Computed values

Task: estimate the the Boltzmann equation for a metal (r2SCAN, scaled by Ziman's formula, with PBEsol's spin-orbit correction) result for D023 hafnium trialuminide in I4/mmm (spin-orbit: if heavy).
Answer: ρ_ph(77 K) from Ziman's formula (r2SCAN, with any SOC correction) 1.26 uOhm cm

Q: What does r2SCAN+rVV10 give for Al3SbTe3 in Pmm2?
A: The cell volume per atom is 31.2 Å3/atom.

Q: What does r2SCAN meta-GGA give for LaRu2As2 in I4/mmm?
A: The cell volume per atom is 19.0 Å3/atom.

Q: What does r2SCAN+rVV10 give for TaRuBi(110) in F-43m?
A: The surface energy σ is 1.96 J/m^2.

Task: estimate the r2SCAN meta-GGA result for Na6SrBi2Mg2HgO12 in P2.
Answer: cell volume per atom 12.9 Å3/atom

Q: What does r2SCAN meta-GGA give for BaSr8La3O12 in P4/mmm?
A: The magnetic moment per atom is 0.00 Bohr magnetons per atom.

Task: estimate the Boltzmann equation in the hybrid HSE06, with Sc's mass set to 96 result for ScCr(BO3)2 in R-3 (temperature: 300, mass of: Sc, mass: 96.0) (remark: without scattering by spins).
Answer: b-axis lattice thermal conductivity κ_lat at room temperature with mass substitution on one element (HSE06, phonon BTE) 18.83 W m-1 K-1 and lattice thermal conductivity along the c axis at room temperature (BTE, HSE06) with the atomic mass of one element altered 14.72 W m-1 K-1

Q: What does r2SCAN meta-GGA give for Nb5C4O2 in P-3m1?
A: The magnetic moment per atom is 0.00 Bohr magnetons per atom.

Q: What does r2SCAN+rVV10 give for KTlIn2TeSe3 in C2?
A: The density is 5.94 g/cm³, the ΔE vs. competing phases is 14 meV/atom and the atomization energy per atom is 3.22 eV per atom.

Task: estimate the r2SCAN meta-GGA result for SrCa3Al3Si5 in P3m1.
Answer: cell volume per atom 22.4 Å3/atom

Task: estimate the r2SCAN+U result for Mg2FeNb2O8 in C2/c.
Answer: density 4.76 g/cm³ and ΔE vs. competing phases 10 meV/atom

Q: What does DFT (PBEsol) give for Ti2GaB2 in P-6m2?
A: The ΔE_f is -0.87 eV per atom.